Simulation summary

At the r2SCAN level, CsCl-type MgRh (Pm-3m) shows an electron phonon coupling lambda of 0.19, a three lowest branches share of lambda of 88 %, a superconducting temperature of 0.00 K, a superconducting temperature anisotropic of 0.00 K, a Sommerfeld coefficient with phonon enhancement of 2.5 mJ/(K² mol of formula units) and a states of both spins at Fermi level of 0.45 per eV per atom.
According to r2SCAN+U, monoclinic Cu$_2$NiSiO$_5$ (C2/m, no. 12) (at T = 600 K) has a median free path (heat carriers) of 23 nm, a median speed (heat carriers) of 3.4 km/s and a median lifetime (heat carriers) of 5.8 ps.